DFT results

At the DFT (PBE) level, MgCdF4 (space group P4/mmm) shows an electron effective mass of 0.45 electron masses.